First-principles data

Q: What does r²SCAN+rVV10 give for TiSnSe3(001) (space group Pnma, #62)?
A: The surface energy is 0.2 J/m².

Q: What does r2SCAN give for Mn5Ge (space group Amm2, #38)?
A: The formation energy is -0.1 eV per atom.

Task: estimate the r2SCAN result for Ag8GaAl2(115) (space group P21/m, #11).
Answer: surface energy 1.0 J/m²

Task: estimate the r²SCAN+rVV10 result for the (110) surface of β-HfMo2O8 (space group C2/c).
Answer: semilocal ionisation energy 9.90 eV and semilocal electron affinity 6.59 eV

Task: estimate the r2SCAN result for Ag2BeSiSe4 (space group I-4).
Answer: electronic permittivity by r2SCAN 6.84

Task: estimate the r2SCAN result for Y2Zn17 (space group R-3m).
Answer: density 7.30 g/cm³, energy above competing phases -11 meV/atom, cohesive energy 2.03 eV/atom and states at Fermi level 0.21 per eV per atom

Q: What does r2SCAN give for Dy2Ta3Ge4 (space group Pnma, #62)?
A: The formation energy is -0.7 eV per atom.

Task: estimate the r2SCAN result for YIrGa (space group Pnma, #62).
Answer: density 10.25 g/cm³, energy above competing phases -26 meV/atom, cohesive energy 5.64 eV/atom and states at Fermi level 0.55 per eV per atom

Q: What does r²SCAN+rVV10, against HSE06's band edges give for Pd at the Ag position in AgPS3 (space group C2/m, #12)?
A: The defect's deepest level, from the nearer band edge is 0.98 eV, the defect's donor level, below the conduction-band bottom is 1.36 eV and the dopant acceptor level above the valence-band top is 1.90 eV.

Q: What does r2SCAN give for Fe3Zn (space group Pm-3m)?
A: The formation energy is 0.0 eV per atom.

Q: What does r²SCAN+rVV10 give for Li2PdSb(110) (space group F-43m, #216)?
A: The work function is 4.2 eV.

Task: estimate the r2SCAN result for CuMg2InSe4 (space group Pmn21, #31).
Answer: volume 25 Å³ per atom

Q: What does r2SCAN give for the dilute limit of Au doping in ε-Ag3Sn (space group Pmmn, #59)?
A: The heat of solution of Au on Ag's site is -0.16 eV, the heat of solution of Au on Ag's site at saturation is 0.13 eV, the change of volume by one atom of Au on Ag's site is 0.2 Å³ and the binding energy of Au on Ag's site with a vacancy is 0.06 eV.

Task: estimate the the study of a defect (r²SCAN+rVV10, against HSE06's band edges) result for the Cd interstitial in Mg3HgTe4 (space group P-43m, #215).
Answer: defect's formation energy in mid-gap, under the growth that favours it 1.12 eV and interstitial's formation energy in mid-gap, from its element 0.41 eV

Q: What does r2SCAN give for a neutral vacant In site in Dy2InSe (space group P63/mmc, #194) (remark: 4f moments left out)?
A: The change of the net moment by a vacancy is 0.00 μB.

Task: estimate the r2SCAN result for CaV2O6 (space group Pnma).
Answer: volume 12 Å³ per atom